Computed values

We ran MACE-MPA-0 (machine-learned potential) on tetragonal VCrPt₆ (No. 123) (-1.5% (001) biaxial strain) and found that its mean atomic volume is 14.9 Å^3/atom.

When orthorhombic Pb₂HgSnS₄ (No. 25) is calculated with TASK (remark: doubtful), the 589 nm refractive index is 4.101.